Calculated properties

Task: estimate the vdW-DF-cx result for tungsten at the niobium position (13-fold site) in a sheet of Nb2Se (1 in every 16 substituted) (remark: doubtful).
Answer: work function 3.97 eV

Q: What does GGA-PBEsol give for a neutral native copper interstitial in CuAlSnSe4 (#74) (vs. pure elements, 28 atoms/cell)?
A: The E_f is 0.36 eV.

Q: What does GGA-PBEsol give for BeNa2SiSe4 (I-4)?
A: The density is 3.592 g/cm³, the average nearest-neighbor distance ⟨dNN⟩ is 2.403 Å, the lattice constant a is 6.527 Å, the unit-cell parameter c is 8.660 Å and the average distance between Na and its 4 nearest neighbours is 2.904 Å.

Q: What does PBEsol+DMFT give for MgMnCr4Se8 (F-43m)?
A: The max. long-lived d moment (PM state) is 4.749 μB and the maximum short-time (τ = 0) d-shell moment is 4.778 μB.

Q: What does HSE give for VCr2AlB4 (#47)?
A: The density of states within about 0.4 eV of the Fermi energy is 0.254 states/eV per atom.

Q: What does r²SCAN give for Ca3PClI2 (#123)?
A: The bulk modulus B is 37 GPa.

Q: What does MACE-MPA-0 (machine-learned potential) give for FeCoB (#46)?
A: The bulk modulus B is 240 GPa.

Q: What does PET-MAD-S 1.6 (machine-learned potential) give for the (10-11) surface of Cu3Al2 (R-3m) (9.3 Å film)?
A: The γ_surf is 1.42 J m-2.

Q: What does rev-vdW-DF2 give for an isolated sheet of Hf2Sn2PtSe10 (#8) (1-layer slab)?
A: The calculated band-gap energy is 0.86 eV.

Task: estimate the r²SCAN result for Hf8Al (I4/mmm).
Answer: lattice constant a 9.441 Å, unit-cell parameter c 4.323 Å, density 12.54 g/cm³, average nearest-neighbor distance ⟨dNN⟩ 3.090 Å and minimum distance between any two atoms 3.086 Å

Q: What does HSE03 give for tin at the manganese position (4-fold site) in cubic quadruple perovskite LaMn7O12 (1 in every 14 substituted)?
A: The net spin magnetic moment per cell is 53 μB and the largest local magnetic moment (spin contribution) is 3.751 μB.

Q: What does rVV10 give for Pb substituting for V (6-fold site) in V3B2 (P4/mbm) (1 in 18) (remark: doubtful: it includes the strain energy of another functional's geometry)?
A: The substitutional energy is 7.17 eV.

Task: estimate the r²SCAN result for SrRh2Bi2 (#11).
Answer: formation energy -0.47 eV atom⁻¹

Task: estimate the PBEsol+DMFT result for CoVO4 (#12).
Answer: max. long-lived d moment (PM state) 0.059 μB and maximum short-time (τ = 0) d-shell moment 1.440 μB

Q: What does PET-OMAD-S (machine-learned potential) give for Hf3Ti2In (#65)?
A: The bulk modulus B is 98 GPa.

Q: What does HSE give for zinc at the tungsten position in BaWO4 (#15) (1 in every 4 substituted)?
A: The lattice constant a is 5.687 Å, the unit-cell parameter c is 12.93 Å, the average of the 4 shortest interatomic distances from the doping site is 1.942 Å and the atomic volume change ΔΩ/Ω0 is 2.653 %.

Task: estimate the GGA-PBEsol result for the BaPdZn2(001) surface (#63) (7.6 Å slab).
Answer: work function 3.52 eV

Task: estimate the HISS result for a neutral nitrogen interstitial defect in Y3Al4Ge2 (#157) (27 atoms/cell).
Answer: density of states within about 0.4 eV of the Fermi energy 0.267 states/eV per atom

Task: estimate the GGA-PBEsol result for Hf5ZrO2 (C2).
Answer: mean atomic volume 16.8 Å³ per atom

Task: estimate the DD-r2SCANH result for a neutral nitrogen monovacancy in Al3BN2P2 (#115) (64 atoms/cell) (remark: doubtful: the result may have an error that comes from the set-up or the analysis).
Answer: largest local magnetic moment (spin contribution) 0.070 μB

Q: What does rev-vdW-DF2 give for the (110) surface of Ca3AgIn2 (P4/mmm) (5.2 Å film) (remark: doubtful: it includes the strain energy of another functional's geometry)?
A: The γ_surf is 0.72 J m-2.

Task: estimate the SCAN+rVV10 result for SrTi2Nb2O6 (P4/mmm).
Answer: calculated energy gap between occupied and unoccupied states 0.000 eV

Task: estimate the r²SCAN result for the TaNb2Si6(001) surface (#21) (19.7 Å slab).
Answer: average nearest-neighbor distance ⟨dNN⟩ 2.569 Å, film thickness measured between the outermost atomic centers 17.60 Å and minimum distance between any two atoms 2.536 Å

Q: What does HSE give for Hf13Re2Te10 (C2/m) (middle pair) (remark: doubtful: it includes the strain energy of another functional's geometry)?
A: The defect pairing energy (negative when pairing is favourable) is 0.406 eV.

Q: What does r²SCAN give for Rb3Tl2AgO2S (P-4m2) (remark: doubtful: the cell and its end members may not have kept one structure)?
A: The alloy formation enthalpy from the P4/mmm parent compounds Rb5AgO2S and Tl5AgO2S is -11.86 meV atom⁻¹.

Q: What does HSE give for ordered Cu2SiSe0.5S2.5 (#8)?
A: The reciprocal of the direction-averaged inverse hole effective mass is 0.720 m_e and the alloy formation enthalpy from the Cmc21 parent compounds Cu2SiS3 and Cu2SiSe3 is 1.144 meV atom⁻¹.

Task: estimate the GGA-PBEsol result for ScSbO4 (#14).
Answer: calculated maximum bandgap in the neighbourhood of the Fermi energy 2.238 eV and calculated energy gap between occupied and unoccupied states 2.238 eV

In the lab, CdAs2 (I4122) shows a band gap of 1.0 eV (approximate value, crystalline).
Q: What does TASK give for CdAs2 (#98)?
A: The calculated maximum bandgap in the neighbourhood of the Fermi energy is 0.980 eV and the calculated energy gap between occupied and unoccupied states is 0.980 eV.

Task: estimate the r2SCAN+D4 result for selenium at the chlorine position (site 2 of 2) in RbCl (#160) (1 in every 14 substituted).
Answer: net spin magnetic moment per cell 1 μB and largest local magnetic moment (spin contribution) 0.817 μB

Task: estimate the HSE result for the V3AsN(110) surface (#63) (8.8 Å slab).
Answer: density of states within about 0.2 eV of the Fermi energy 0.409 states/eV per atom

Q: What does r²SCAN give for the BaCoO3(010) surface (#63) (9.6 Å slab)?
A: The largest local magnetic moment (spin contribution) is 2.020 μB.

Task: estimate the r2SCAN+rVV10 result for niobium at the platinum position in TiSnPt2Se8 (#2) (1 in every 4 substituted).
Answer: substitutional energy -0.78 eV